## ordered In₀.₂₅Ga₀.₇₅P₀.₅Sb₀.₅ (#6), -4.5% axial strain in the [100] direction
DFT-HSE06 results
energy relative to the unstrained structure: 21.26 meV/atom
applied uniaxial stress (σ > 0 for tension): -5.886 GPa

## InAl₄N₂P₃ (#160), biaxial ε∥ = +2%, (10-10) plane
r2SCAN+rVV10 results
energy relative to the unstrained structure: 8.745 meV/atom
mean in-plane normal stress in the tension-positive convention: 3.974 GPa

## Ag2CdGeS4 (I-42m), +2% uniaxial strain along [100], other dimensions held
PET-OMat-S (machine-learned potential) results
energy relative to the unstrained structure: 1.963 meV/atom
applied uniaxial stress (σ > 0 for tension): 1.318 GPa

## lonsdaleite silicon, +1% axial strain in the [0001] direction
DFT (LDA) results
energy relative to the unstrained structure: 1.246 meV/atom
applied uniaxial stress (σ > 0 for tension): 2.028 GPa

## AgInSe₂ (silver indium diselenide) (#166), -1.5% axial strain in the [1-100] direction
HSEsol results
energy relative to the unstrained structure: 1.143 meV/atom
applied uniaxial stress (σ > 0 for tension): -1.281 GPa

## AlBN₂ (#160), applied [1-100]–[0001] shear of +1.5%
DFT-r2SCAN results
energy relative to the unstrained structure: 0.770 meV/atom
τ: 2.027 GPa

## Cr2FeAl (Pmmm), +2.4% biaxial strain in the (001) plane
PET-OMat-S (machine-learned potential) results
energy relative to the unstrained structure: 10.72 meV/atom
mean in-plane normal stress in the tension-positive convention: 5.774 GPa

## In2Ga4AlP7 (Imm2), -1% uniaxial strain along [100]
DFT-PBEsol results
energy relative to the unstrained structure: 0.807 meV/atom
applied uniaxial stress (σ > 0 for tension): -1.202 GPa

## SiC (Cmmm), +6.75% shear strain between [010] and [100]
PBEsol+D3 results
energy relative to the unstrained structure: 2.332 meV/atom
τ: 0.828 GPa

## alpha-PbO2-type germania, applied [010]–[100] shear of +1.5%
DFT-PBEsol results
energy relative to the unstrained structure: 1.057 meV/atom
τ: 2.444 GPa

## WAlO₄ (#12), applied [100]–[010] shear of +1.5%
DFT-r2SCAN results
energy relative to the unstrained structure: 1.082 meV/atom
τ: 2.327 GPa

## cubic Cs2NaAlF6 (Fm-3m), +2% biaxial strain in the (001) plane, other dimensions held
PET-OMat-S (machine-learned potential) results
energy relative to the unstrained structure: 3.000 meV/atom
mean in-plane normal stress in the tension-positive convention: 1.363 GPa

## ordered Cd₀.₅Zn₀.₅Se (#115), +2% biaxial strain parallel to (001), zero out-of-plane strain
SevenNet-l3i5 (machine-learned potential) results
energy relative to the unstrained structure: 6.730 meV/atom
mean in-plane normal stress in the tension-positive convention: 1.948 GPa

## Al5As4Sb (I-4m2), +1% uniaxial strain along [001]
DFT-r2SCAN results
energy relative to the unstrained structure: 0.567 meV/atom
applied uniaxial stress (σ > 0 for tension): 0.768 GPa

## ordered Mg₀.₅Zn₀.₅Se (#166), biaxial ε∥ = -3.6%, (10-10) plane
SCAN+rVV10 results
energy relative to the unstrained structure: 25.05 meV/atom
mean in-plane normal stress in the tension-positive convention: -6.003 GPa

## Mg3BN3 (P4/mmm), +1.2% uniaxial strain along [110]
rSCAN results
energy relative to the unstrained structure: 0.622 meV/atom
applied uniaxial stress (σ > 0 for tension): 1.684 GPa

## MgSnN₂ (magnesium tin nitride) (#122), +2% axial strain in the [100] direction
DFT-r2SCAN results
energy relative to the unstrained structure: 1.626 meV/atom
applied uniaxial stress (σ > 0 for tension): 2.026 GPa

## PbN₃Cl (#11), +1.6% axial strain in the [001] direction
SevenNet-l3i5 (machine-learned potential) results
remark: doubtful: it relaxed to a cell whose proportions differ from the given one's by over 8%
energy relative to the unstrained structure: 0.304 meV/atom
applied uniaxial stress (σ > 0 for tension): 0.325 GPa

## GaGeP (#156), applied [0001]–[11-20] shear of +1.5%
MS-PBEl results
energy relative to the unstrained structure: -0.452 meV/atom
τ: 0.699 GPa

## Ba3SrAg4Se6 (Cm), -1.5% biaxial strain in the (100) plane, other dimensions held
DFT-HSE06 results
remark: doubtful: two programs disagree under PBEsol
energy relative to the unstrained structure: 4.224 meV/atom

## CuAgAl₂C₂O₂Cl₈ (#1), ε = +1.5% along [010], all other strain components zero
rVV10 results
energy relative to the unstrained structure: 0.515 meV/atom
applied uniaxial stress (σ > 0 for tension): 0.455 GPa

## PbCdSe₂ (#166), -1% axial strain in the [0001] direction
DFT-PBEsol results
energy relative to the unstrained structure: 0.425 meV/atom
applied uniaxial stress (σ > 0 for tension): -0.513 GPa

## CuAu-I ordered InGaAs2 (P-4m2), +1% uniaxial strain along [001]
PET-OMat-S+D3(BJ) (machine-learned potential) results
energy relative to the unstrained structure: 0.440 meV/atom
applied uniaxial stress (σ > 0 for tension): 0.563 GPa

## Pb₃O₄ (lead(II,IV) oxide) (#55), +4.5% axial strain in the [010] direction
DFT-PBEsol results
energy relative to the unstrained structure: 7.417 meV/atom
applied uniaxial stress (σ > 0 for tension): 3.021 GPa